monoclinic hafnium trisulfide (space group P2_1/m), (001) biaxial strain, ε = +1.5% | PBE+D3(BJ) | atomic volume: 20.3 Å³ per atom
rhombohedral ZnPbSSe (space group R3m) | PBEsol | lowest zone-centre optic mode frequency (negative when imaginary): 61.47 cm-1
rock-salt TaC (space group Fm-3m), at 10 GPa | r²SCAN | computed Eg: 0.00 eV
tetragonal tantalum arsenide (space group I4_1md), (001) biaxial strain, ε = +1.6% | PBEsol | strain perpendicular to the (001) plane: -1.539 %
tetragonal CuSnP2 (space group I-42d) | PBE | atomic volume: 22.0 Å³ per atom
monoclinic Sr2TeO5 (space group C2/c) | PBEsol | average electron effective mass: 0.45 m₀
NbSbI (space group P3m1) | PBEsol | mean density of states in a window of roughly ±0.2 eV centred on EF: 0.876 states/eV per atom | average Fermi velocity: 3.375 10⁵ m/s
trigonal Sc2GaN3 (space group P-3m1) | PBE | elastic stiffness c33: 409.7 GPa | elastic stiffness c44: 86.00 GPa | polycrystalline Poisson's ratio ν (Hill average): 0.280 | longitudinal wave velocity of the polycrystalline aggregate: 8.149 km s⁻¹ | aggregate shear-wave velocity VS: 4.507 km s⁻¹ | ΘD (elastic): 674.5 K
trigonal lithium aluminum disulfide (space group P3m1), (0001) biaxial strain, ε = +1.5% | PBE | computed lowest direct bandgap: 1.517 eV
tetragonal Ti3VO8 (space group P-4m2), uniaxially strained by +1.6% along [001] | LDA+U (remark: doubtful) | mean density of states in a window of roughly ±0.4 eV centred on EF: 0.218 states/eV per atom | spin polarization near the Fermi level: 99.91 %
cubic TmMg (space group Pm-3m) | PW91 | net magnetization: 0.61 Bohr magnetons per atom
rhombohedral Zn2PBr (space group R3m), (0001) biaxial strain, ε = -1% | PBE+D3(BJ) | atomic volume: 23.0 Å³ per atom
orthorhombic TiTa (space group Cmmm), uniaxially strained by -1.5% along [100] | PBEsol | mean density of states in a window of roughly ±0.2 eV centred on EF: 1.705 states/eV per atom | average Fermi velocity: 3.645 10⁵ m/s | energy relative to the unstrained structure: 0.886 meV/atom | tension-positive uniaxial stress: -1.292 GPa
rhombohedral Ba3IrMn2O9 (space group R3m), (0001) biaxial strain, ε = -4.5% | PBEsol | net magnetization: 0.06 Bohr magnetons per atom
trigonal ScBN2 (space group P3m1) | PET-OMat-S (machine-learned potential) | lowest zone-centre optic mode frequency (negative when imaginary): -59.76 cm-1
CdHg3Br8 (space group P-42m), -2% biaxial strain in the (001) plane | PBE0@PBE | computed lowest direct bandgap: 3.375 eV
In6Ga2Se5S3 (space group Pm), -2.4% biaxial strain in the (001) plane | PBE+D3(BJ) | atomic volume: 26.2 Å³ per atom
orthorhombic Na5LiS6 (space group Amm2) | PET-OMat-S+D3(BJ) (machine-learned potential) | enthalpy of formation: -0.98 eV per atom
GaP (space group P63mc), on the lattice of InP | PBE | average nearest-neighbor distance ⟨dNN⟩: 2.577 Å | mean distance between the gallium site and the 4 closest atoms: 2.581 Å
zinc-blende aluminum arsenide, (110) biaxial strain, ε = -4.5% | HSE06@PBE | computed Eg: 1.20 eV [expt.: unstrained AlAs (zincblende, F-43m): band gap = 2.15 eV (300 K, indirect, excitonic gap, photoluminescence)]
cubic CaSbO3 (space group Pm-3m), using the SrSbO3 cell parameters | LDA | mean density of states in a window of roughly ±0.2 eV centred on EF: 0.145 states/eV per atom
monoclinic Sn3GeSi2N8 (space group Pm) | PBE | cell length a: 8.366 Å | b lattice parameter: 3.204 Å | lattice constant c: 8.430 Å | ρ_calc: 5.042 g cm⁻³ | average nearest-neighbor distance ⟨dNN⟩: 1.847 Å | lattice parameter β (conventional cell): 119.5 °
monoclinic YScTa2O8 (space group C2), (001) biaxial strain, ε = +1.5% | MACE-MPA-0 (machine-learned potential) | atomic volume: 12.2 Å³ per atom
monoclinic CdHgZn2Te4 (space group Cm), uniaxially strained by +3% along [010] | PBE | longest Cd bond length in the first coordination shell: 2.861 Å | average Poisson strain: -0.902 %